Computed values

ZrS2 (No. 194) by PBE+D3(BJ) -> energy relative to the Fm-3m phase -41.76 meV per atom
Ba2BiTaO6 (R-3) by r2SCAN+D3(BJ)-ATM -> energy relative to the Fm-3m phase -15.73 meV per atom
Cu2Te (No. 141) by revPBE+D3 (remark: doubtful: it includes the strain energy of another functional's geometry) -> energy relative to the Fm-3m phase -116.1 meV per atom